When O6 Ta1 Ti1 V2 (space group R3) is calculated with r²SCAN, the density of states N(E) averaged over approximately E<sub>F</sub> ± 0.4 eV is 0.329 states/eV per atom, the spin polarization P close to the Fermi level is -23.14 % and the largest local magnetic moment (spin contribution) is 2.156 μB.
We ran r²SCAN on La8Ge3AsTe4 (space group R-3m) and found that its density of states N(E) averaged over approximately E<sub>F</sub> ± 0.4 eV is 0.241 states/eV per atom.
When the point defect Cu<sub>Mn</sub> (next to 7 Al and 5 Mn) in rhombohedral Mn<sub>5</sub>Al<sub>8</sub> (substitution level 1/10) is calculated with PBEsol (remark: doubtful), the density of states N(E) averaged over approximately E<sub>F</sub> ± 0.4 eV is 0.624 states/eV per atom, the spin polarization P close to the Fermi level is -5.91 %, the total spin moment m<sub>s</sub> of the cell is 2.765 μB and the largest local magnetic moment (spin contribution) is 1.300 μB.
When Fe substituting for Au in NbAu2 (space group P6/mmm) (1 in 18) is calculated with HSE06, the density of states N(E) averaged over approximately E<sub>F</sub> ± 0.4 eV is 0.323 states/eV per atom, the spin polarization P close to the Fermi level is -27.77 % and the largest local magnetic moment (spin contribution) is 3.307 μB.
We ran PBEsol on SrMg2PtGe (space group I4mm) and found that its density of states N(E) averaged over approximately E<sub>F</sub> ± 0.4 eV is 0.467 states/eV per atom.
When the point defect Nb<sub>Ti</sub> in Fe4 Mn1 Ti1 (space group F-43m) (substitution level 1/4) is calculated with r²SCAN (remark: doubtful), the density of states N(E) averaged over approximately E<sub>F</sub> ± 0.4 eV is 0.582 states/eV per atom, the spin polarization P close to the Fermi level is -8.67 %, the total spin moment m<sub>s</sub> of the cell is 46.38 μB and the largest local magnetic moment (spin contribution) is 3.659 μB.
We ran r²SCAN on Al5 Co1 Ni1 Ti4 (space group Pm) and found that its density of states N(E) averaged over approximately E<sub>F</sub> ± 0.4 eV is 0.553 states/eV per atom, its arithmetic mean of the Voigt and Reuss shear moduli is 79.25 GPa, its VRH-averaged elastic modulus E is 196.3 GPa, its mixing energy relative to Ti<sub>4</sub>Co<sub>2</sub>Al<sub>5</sub> and Ti<sub>4</sub>Ni<sub>2</sub>Al<sub>5</sub> in the P2/m structure is -2.990 meV atom⁻¹, its Hill-averaged Poisson ratio is 0.238 and its longitudinal sound speed in the polycrystalline material is 7.257 km/s.
When the point defect Si<sub>Ta</sub><sup>0</sup> (5-fold site) in C2 Si1 Ta2 V1 (space group I4mm) (supercell size: 30 atoms) is calculated with r²SCAN, the density of states N(E) averaged over approximately E<sub>F</sub> ± 0.4 eV is 0.355 states/eV per atom.